We ran GFN1-xTB (tight binding) on ordered MoS1.25Se0.75 (Cm, no. 8) (remark: doubtful: it relaxed to a cell whose proportions differ from the given one's by over 8%) and found that its calculated smallest valence-to-conduction band gap at the same k-point is 1.186 eV. We ran PBE on Li2MgSn (P4/mmm) and found that its single-crystal elastic constant C33 is 36.92 GPa, its single-crystal elastic constant C44 is 35.95 GPa, its ν_VRH is 0.241, its longitudinal sound velocity vl (polycrystalline) is 4.208 km/s, its vt (polycrystal) is 2.457 km/s and its Debye temperature from elastic wave velocities is 301.9 K. When InGaAlP3 (Imm2, no. 44) ((001)-plane biaxial strain: +1%) is calculated with PBEsol, the wavenumber of the lowest-lying optical phonon at the Brillouin zone centre (negative if imaginary) is 75.38 cm^-1, the mean clamped-ion dielectric constant is 10.07 and the direction-averaged n(0) is 3.174. We ran PBE on ordered AlP0.5As0.5 (P-4m2, no. 115) ((001)-plane biaxial strain: -1.2%) and found that its strain-induced change in total energy is 2.426 meV per atom and its average in-plane stress (tensile positive) is -1.466 GPa. We ran AM05 on ordered W0.875Mo0.125 (C2/m, no. 12) ((001)-plane biaxial strain: +2.4%) and found that its average DOS within approximately ±0.2 eV of the Fermi level is 0.493 states/eV per atom. We ran PW91 on Pd2Ni3 (C2/m) (spins ferromagnetic) and found that its magnetic moment is 0.55 μB per atom. When ordered MoS1.5Se0.5 (P3m1, no. 156) is calculated with PBE+D3(BJ), the density ρ is 5.685 g/cm^3, the mean nearest-neighbor separation is 2.422 Å, the a-axis lattice constant is 3.180 Å, the cell length c is 24.49 Å and the avg. NN distance at the Mo site (6 neighbors) is 2.432 Å. We ran MS2 on a freestanding sheet of ordered Sn0.5Ge0.5SSe (uniaxial ε = +2% along the shortest lattice translation) and found that its calculated smallest valence-to-conduction band gap at the same k-point is 0.790 eV. We ran MACE-MPA-0 (machine-learned potential) on PbSc2ZrO6 (I-42m, no. 121) and found that its enthalpy of formation is -2.92 eV atom⁻¹. We ran PW91 on a freestanding sheet of ordered NbSe0.5Te1.5 (+1.6% uniaxial strain along the shortest lattice vector, other dimensions fixed) and found that its average DOS within approximately ±0.2 eV of the Fermi level is 0.832 states/eV per atom. When ZrSiS (zirconium silicon sulfide) (P4/nmm, no. 129) ((001)-plane biaxial strain: -1%) is calculated with LDA, the strain component in the direction normal to (001) is 0.695 %. When In2GaSb3 (Cc) (-1% biaxial strain in the (010) plane) is calculated with r2SCAN, the V/N is 32.5 Å³/atom. When CoMn3O7 (R-3, no. 148) is calculated with PBE+U, the enthalpy of formation is -1.75 eV atom⁻¹. We ran PBE on Co3Pt2Ni3 (P-4m2, no. 115) ((001)-plane biaxial strain: +1.6%) and found that its magnetic moment is 1.00 μB per atom. We ran r2SCAN+D3(BJ) on BeZnS2 (P3m1, no. 156) and found that its V/N is 16.7 Å³/atom. We ran PBEsol on HfZr5N6 (C2/m, no. 12) (+1% strain applied along the [010] axis) and found that its average DOS within approximately ±0.4 eV of the Fermi level is 0.319 states/eV per atom, its strain-induced change in total energy is 1.248 meV per atom and its σ_uniaxial (tensile > 0) is 3.606 GPa. We ran PET-OMat-S (machine-learned potential) on GaAlO3 (Cm, no. 8) ((100)-plane biaxial strain: +1%) and found that its strain-induced change in total energy is 1.652 meV per atom and its average in-plane stress (tensile positive) is 2.550 GPa. We ran PBEsol on ordered CuGa0.5Al0.5O2 (C2/m, no. 12) and found that its enthalpy of formation is -1.72 eV atom⁻¹. When ordered Hf0.25Zr0.75O2 (P-42m, no. 111) ((001)-plane biaxial strain: +2%) is calculated with PBEsol, the wavenumber of the lowest-lying optical phonon at the Brillouin zone centre (negative if imaginary) is 50.07 cm^-1, the mean clamped-ion dielectric constant is 5.521, the direction-averaged n(0) is 2.350 and the ne − no is -0.164. When Li8PbO6 (octalithium plumbate) (R-3, no. 148) (at p = 2.5 GPa) is calculated with PBEsol, the hole effective mass mh* harmonically averaged over directions is 1.565 m_0. When ordered Sc0.5Al0.5N (R-3m, no. 166) (+3% [11-20] uniaxial strain, lateral dimensions fixed) is calculated with r2SCAN, the hole effective mass mh* harmonically averaged over directions is 0.485 m_0, the strain-induced change in total energy is 13.00 meV per atom and the σ_uniaxial (tensile > 0) is 13.50 GPa. We ran revPBE on YTiGe (P4/nmm) and found that its average DOS within approximately ±0.2 eV of the Fermi level is 1.042 states/eV per atom. We ran rSCAN on Si3C (R3m, no. 160) (-4.5% strain applied along the [1-100] axis) and found that its average DOS within approximately ±0.2 eV of the Fermi level is 0.201 states/eV per atom and its average electron speed at the Fermi level is 8.027 10⁵ m/s. We ran PBE on CaNi2Ga2Al (Cmcm) and found that its enthalpy of formation is -0.51 eV atom⁻¹. When SnPb8Si (Cm) is calculated with PET-OMat-S (machine-learned potential), the V/N is 40.0 Å³/atom. When CaCo9Zn2 (R-3m) is calculated with PBE, the magnetic moment is 1.15 μB per atom. When Zr2SiGe (Pmmm) is calculated with PET-OMAD-S (machine-learned potential), the enthalpy of formation is -0.64 eV atom⁻¹. When TlScS2 (P63/mmc) (-1% biaxial strain in the (0001) plane) is calculated with PET-OMAD-S (machine-learned potential), the strain-induced change in total energy is 1.446 meV per atom and the average in-plane stress (tensile positive) is -1.053 GPa. We ran PBE+D3(BJ) on NbW3Se8 (Imm2, no. 44) (at p = 4 GPa) and found that its V/N is 18.9 Å³/atom. We ran MACE-MPA-0 (machine-learned potential) on SnC3O8 (C2, no. 5) and found that its wavenumber of the lowest-lying optical phonon at the Brillouin zone centre (negative if imaginary) is 116.9 cm^-1. When Al0.25Ga0.25In0.5P (alloy, F-43m) is measured, the band gap is 2.25 eV (disordered alloy, at direct-indirect crossover composition). When In2GaAlP4 (Pmm2) is calculated with PBE, the calculated electronic band gap is 1.15 eV. When HfSi2N4 (P2_1/m, no. 11) is calculated with PBEsol, the V/N is 12.2 Å³/atom.